First-principles data

When CsIF2 in P63/mmc is calculated with r2SCAN shifted to the HSE06 gap, the n(E ⊥ c) at 589 nm is 1.52 and the c-axis refractive index at 589 nm is 1.74.